DFT results

formula, space group, case, theory, remark, result
the gas-phase dissociative electron attachment e⁻ + InF2(NH2) → InF2⁻ + NH2, -, -, PBE0-D3(BJ)//ωB97X-D3(BJ), not checked against measurements, reaction threshold energy from thermochemistry at 0 K -0.31 eV
gaseous Si(NEtMe)(OMe)2, -, name: (ethylmethylamido)dimethoxosilicon, binary-encounter-Bethe (BEB) theory on Hartree-Fock orbitals with an ωB97M-V threshold, not checked against measurements, total cross section for ionization by electron impact at 8 eV 0.149 Å²; total cross section for ionization by electron impact at 10 eV 0.474 Å²; total cross section for ionization by electron impact at 12 eV 0.935 Å²; total cross section for ionization by electron impact at 15 eV 2.40 Å²; total cross section for ionization by electron impact at 20 eV 6.50 Å²; total cross section for ionization by electron impact at 30 eV 13.4 Å²
gas-phase dissociation Si(SiMe3)F2 → Si(SiMe3)F + F, -, -, r2SCAN-D4//ωB97X-D3(BJ), not checked against measurements, 0 K bond dissociation energy 5.86 eV
the gas-phase reaction SnMe3(vinyl) → SnHMe3 + C2H2, -, -, PBE0-D3(BJ), not checked against measurements, ΔrH(298 K) 176.5 kJ/mol; ΔS_rxn at 298 K and 1 bar 132 J/(mol K)
tantalum vacancy at the silicon-terminated (211) face of Ta₂Si in the CuAl₂ structure, -, bulk-terminated surface, DFT-PBEsol, "not checked against measurements; another, rearranged cut of this plane is lower; this ideal face wouldn't be stable in equilibrium", "effective formation energy, measured from the perfectly stoichiometric bulk crystal at 300 °C 0.23 eV"
the transition state of the gas-phase ligand exchange MoOCl4 + Al(C2H5)3 → MoO(C2H5)Cl3 + Al(C2H5)2Cl, -, singlet path, ωB97X-D3(BJ), -, interatomic distance R(Al-Cl) of the incipient bond 2.16 Å; Mayer bond order between the bond-forming Al and Cl atoms 0.89
the aqueous cleavage of the Si-O bond of Si(OSiH3)2(OH)-OSiH3 (a cluster model of SiO2) by H3PO4, -, "3 further explicit waters, etchant at 1 mol/L, associative path", PBE0-D3(BJ)/SMD//B3LYP-D4, this method missed its lab check, "ΔG of the reactant complex vs. separated reactants (25 °C) 18.8 kJ/mol; free energy ΔG of the reaction intermediate referenced to infinitely separated reactants (adduct, 25 °C) 74.2 kJ/mol; G_rel(TS2) at 25 °C (Si–O bond rupture, isolated reactants = 0) 75.9 kJ/mol; free energy of the product complex with respect to the isolated reactants at 25 °C 26.6 kJ/mol"
amorphous Ga-Zn-O with Ga:Zn = 1:1, -, "O atom (bonded to 2 Ga and 1 Zn; 3.38 Å from the defect) at interstitial H (charge +1; as a hydroxyl; nearest metals Ga at 2.4 Å, Ga at 2.5 Å, Ga at 2.5 Å, Zn at 2.6 Å and Zn at 2.7 Å)", DFT-r2SCAN, "not checked against measurements; a learned potential made the glass; without the cell's charged background, about 0.2 eV higher per unit of positive charge; with the core hole its sign may differ", initial-state O 1s core-level shift (CLS) from the mean O binding energy in the defect-free film 0.03 eV; initial-state ΔBE(O 1s) vs. the same atom without the defect 0.20 eV
MnCl₂(10-14) slab, -, "reaction Mn* + 2 Cl* + Hhfac(g) → Mn vacancy + MnCl(hfac)(g) + HCl(g) at a top Mn atom (originally bonded to 5 Cl), 1.58 nm² surface cell", HSE06-D3(BJ)//r2SCAN+rVV10, r2SCAN+rVV10 missed its lab check on which materials etch, total reaction energy per atom removed 2.86 eV
complexation equilibrium [Zn(H₂O)₆]²⁺ + C₇H₅O₂⁻ ⇌ [Zn(C₇H₅O₂)(H₂O)₅]⁺ + H₂O in water, -, "ligand, in any protonation state: benzoate", r2SCAN-D4/SMD//B3LYP-D4 with no outer waters, the same calculation in ωB97M-V/SMD missed its lab check; the method's mean absolute error on like measurements is 8.8 log units, log10 of the stability constant at 25 °C 7.0
InGaZnO4, P2/m, "interstitial N, with its cations ordered, net spin 0 μB at charge +5 and 1 μB at charge +4", DFT-HSE06, one charge is never the lowest (negative U); an unsure charge correction, transition level ε(4+/5+) measured from the VBM 0.27 eV; transition level ε(4+/5+) measured down from the CBM 2.75 eV
InGaZnO4 (R3m) with Zr on 6.25% of the In sites (7.7×10²⁰ cm⁻³), -, "crystal with Ga and Zn in separate layers, periodic array of neutral dopants, at the undoped r2SCAN lattice, no spin-orbit coupling", LAK on r2SCAN geometries, not checked against measurements, mean energy of the lowest Zr d level in the conduction band (above the valence band edge) 4.41 eV; bottom of the lowest Zr d level in the conduction band (above the valence band edge) 4.27 eV; top of the lowest Zr d level in the conduction band (above the valence band edge) 4.54 eV; filling of the lowest Zr d level in the conduction band 0.0 %; share on Zr of the lowest Zr d level in the conduction band 61 %
B in place of one Si atom 3.4 Å below the Si/Ti-terminated TiSi(210) surface, -, axes b < c < a, rev-vdW-DF2, this method missed its lab check on pure metals, "E_form(B_Si) with respect to BH₃(g) − 3/2 H₂(g) and solid Si -0.69 eV; solute segregation energy (zero at the corresponding site 5.0 Å deep, negative where this site is more stable) -0.12 eV"
interstitial sulfur just below the aluminum (111) surface, -, "S coverage of 2.0 atoms/nm², most favorable site at most 2.15 Å beneath the surface", r2SCAN+rVV10 on rescaled rev-vdW-DF2 geometries, the same calculation in rev-vdW-DF2 missed its lab check on pure metals; a host atom moved far off its site, S absorption energy relative to H₂S(g) − H₂(g) (negative if exothermic) 0.77 eV; energy referenced to sulfur adsorbed on the surface 2.65 eV
clean Rh(111) surface, -, "F atom (bonded to 3 Rh of the surface; one of 2 alike) of reacted NF3 (split into N (on Rh) and 3 × F (on Rh)), coverage = 1.01/nm2", r2SCAN on r2SCAN+rVV10 geometries, other products may be lower, ground-state q_Bader(F) -0.62 e; q_Bader(F) with the core hole (hole charge included) -0.04 e; Bader electrons gained by the adsorbate upon core-hole creation (overestimates the charge transfer) 0.47; highest minus lowest initial-state F 1s core-level shift (CLS) among like atoms 0.11 eV
isolated slab with 6 metal-atom layers built from bulk P42/nmc HfO₂ in the (001) orientation, -, "H₂O adsorbed on both surfaces at 4 per 25 Å² each, indexed to lattice parameters 3.6, 3.6 and 5.2 Å", LDA on r2SCAN+rVV10 geometries, "the same calculation in r2SCAN+rVV10 missed its lab check; the film left that phase as it relaxed, and what it became depends on the search", ΔE per adsorbed H₂O with respect to the clean film (negative when adsorption is favored) -1.515 eV
clean Mo(110) surface, -, "Cl atom (in Cl3Ti; bonded to Ti, and to 2 Mo of the surface; Cl-Ti 2.46 Å, Cl-surface Mo 2.56 to 2.87 Å) of the adsorbed product of the step TiCl4 → TiCl3* + Cl*, coverage = 0.89/nm2", r2SCAN+rVV10, the product may have lower forms, z coordinate relative to the highest non-hydrogen atom of the slab without adsorbate 2.3 Å
Ru(0001) with 1 ML of H in fcc hollow sites, -, "butanethiol adsorbed, 1.01 nm² supercell, gas pressure 10 Pa", transition-state theory on optB88-vdW//r2SCAN+rVV10, not checked against measurements, "log10 of the equilibrium fractional coverage by the intact molecule at 250 °C, ignoring reactions -6.8"
single Pt atom on freestanding pristine monolayer TiS₂ in the 1T phase, -, -, RPBE on r2SCAN+rVV10 geometries, the same calculation in r2SCAN+rVV10 missed its lab check, "−ΔE_ads at the most stable site, relative to the free atom 3.65 eV; energy at the top of the pass-through barrier, relative to the atom far from the sheet -1.71 eV"
gas-phase dissociative electron attachment e⁻ + TaCl4(OiPr) → TaCl4⁻ + OiPr, -, -, PBE0-D3(BJ)//ωB97X-D3(BJ), not checked against measurements; a ground state's spin is unsure, reaction threshold energy from thermochemistry at 0 K 2.30 eV
hydroxylated (101) face of α-cristobalite SiO₂ with 4.9 OH nm⁻² present as single silanols, -, "band of the O-H stretch of OH bonded to Mo (one mode per cell) at the reacting site after the step O-MoCl4* + H2O + H2O → O-MoCl3(OH)* + HCl + H2O (earlier: MoCl5 binds at O-H and loses Cl as HCl), cell area 1.6 nm²", DFT-PBEsol, the product may have lower forms, average bond length for the stretching mode 0.983 Å
cubic Y2O3, Ia-3, S on O's site, DFT-HSE06, an unsure finite-size correction; the host's gap may be too narrow, transition level ε(4+/6+) measured from the VBM 1.02 eV; transition level ε(4+/6+) measured down from the CBM 4.64 eV
5-layer stack of InSe in AbbA CaaC AbbA CaaC AbbA stacking, -, "stacking sequence read from the bottom up, capital letters denote anions", rev-vdW-DF2, not checked against measurements, calculated energy gap 0.52 eV
amorphous indium gallium zinc oxide with an atomic ratio of In:Ga:Zn = 1:4:1, -, "Ga atom (bonded to 4 O; 2.39 Å from the defect) at interstitial H (charge -1; as a hydroxyl; nearest metals Ga at 2.4 Å, Zn at 2.5 Å, Zn at 2.5 Å, Ga at 2.8 Å and In at 3.0 Å)", DFT-r2SCAN, "not checked against measurements; a learned potential made the glass; it may ionize in a larger cell; metals trap two of the electrons, and in HSE06 such forms are almost never as stable as charge +1; without the cell's charged background, about 0.2 eV higher per unit of positive charge; with the core hole its sign may differ", initial-state Ga 1s core-level shift (CLS) from the mean Ga binding energy in the defect-free film -0.16 eV; initial-state ΔBE(Ga 1s) vs. the same atom without the defect 0.19 eV
reaction [Al(C₂H₃O₂)₂(H₂O)₄]⁺ + C₂H₃O₂⁻ ⇌ [Al(C₂H₃O₂)₃(H₂O)₃] + H₂O in water, -, "ligand, in any protonation state: acetate", r2SCAN-D4/SMD//B3LYP-D4 with 12 explicit outer waters, the same calculation in ωB97M-V/SMD missed its lab check; the method's mean absolute error on like measurements is 1.9 log units, log10 of the stability constant at 25 °C 0.0
C14 HfAl₂, P6₃/mmc, -, r2SCAN+rVV10//rev-vdW-DF2, -, heat of formation at 298 K from harmonic phonons -0.514 eV atom⁻¹
an O vacancy near the interface of amorphous SiO2 on amorphous InGaZnO4, -, "0.1 Å into the amorphous SiO2 from interface 2, total charge +2, reaction: H in the O vacancy + H on a nearby anion → the vacancy + H2", DFT-r2SCAN, one path at one site in one model; not checked against measurements, ΔE_rxn 1.86 eV
H_i point defect near the interface of a-HfO₂ on a-Al₂O₃, -, "host a-Al₂O₃, depth from interface 2: 1.4 Å, bonded neighbors: 1 O at q = +1, 2 Hf at q = -1", DFT-r2SCAN, one site in one model; shallow levels aren't counted; its depth differs with its charge, "most stable defect charge state with the Fermi energy at the amorphous HfO₂ valence-band edge 1 e; q(EF = E_CBM), a-HfO₂ -1 e"
Si2ON2, Cmc21, "C on Si's site, in the growth that favours it most, with chemical potentials relative to the elements of 0 eV for C and -1.69 eV for Si", r2SCAN with HSE06 band edges, not checked against measurements, "defect formation energy ΔHD,q (q = 0, EF = EV) 4.53 eV; defect formation energy ΔHD,q (q = -1, EF = EV) 9.88 eV; E_form (EF at midgap) 4.53 eV"
"aqueous conversion of [Mn(C3H4N2)(OH)(H2O)4]⁺ (octahedral, sextet, ligand bound by 1 ring N, protonated at ring N) to [Mn(C3H3N2)(H2O)5]⁺ (octahedral, sextet, ligand bound by 1 ring N)", -, "balanced by liquid water; ligand, in any protonation state: pyrazole", ωB97M-V/SMD//B3LYP-D4 with no outer waters, not checked against measurements, ΔG⦵ at 25 °C 4.4 kJ/mol
Fe substitutional at the Se site of freestanding single-layer 2H-WSe₂, -, -, dielectric-dependent range-separated hybrid r2SCAN, -, most stable charge state for EF at midgap 0.00 e; largest stable q (signed) 1 e; lower end of the range of stable charges -1 e
"HfO₂ in the tetragonal P42/nmc structure with Be replacing 3.12% of the cations, charge-balanced by vacancies on 1.56% of the O sites", -, "film constrained in plane to the (111) net of the polar phase, biaxially strained by +2%, own lowest-energy orientation, alloy modeled by one Hf₃₁BeO₆₃ SQS", DFT-PBEsol, "the same calculation in r2SCAN+rVV10 missed its lab check; the tetragonal cell is distorted, and is tetragonal only on average", mean static dielectric constant at fixed strain 28.8; clamped static out-of-plane κ for a fourfold axis about 55° to the film normal 25.0; smallest principal component of the clamped static dielectric tensor 21.5; intermediate principal clamped static permittivity ε^S 28.7; highest principal component of the static clamped-strain permittivity 36.1